Compound	Symmetry	Case	Theory	Remark	Average volume per atom [Å3/atom]
LiTlZrF6	P312	-	PET-OMat-S (machine-learned potential)	-	18
Ti2GeC	R-3m	-	HSE	-	13
RbKCl2F2	Cmcm	-	MS0	-	24
YRhC2	Amm2	-	HSE	-	13
TaCuSi2	P4/nmm	-	HSE	-	14
KIrSe2	R-3m	-	DFT-LDA	-	22
Sc2SSe2	Immm	-	MACE-MPA-0 (machine-learned potential)	-	23
Hg3GeSe4	C2	-	DFT-LDA	-	24
Pb3Sn2S2Se3	R3m	-	HISS+SOC	doubtful: the cells may differ in a second way, such as a distortion that only some of them made, so their differences needn't come from the stated change	28
Ba2MgIn3	Cm	+0.75% biaxial strain in the (001) plane	SevenNet-l3i5 (machine-learned potential)	-	34
GaAl2BAs4	Amm2	-	WC	-	20
SrScAs	P4/nmm	-	r²SCAN	-	30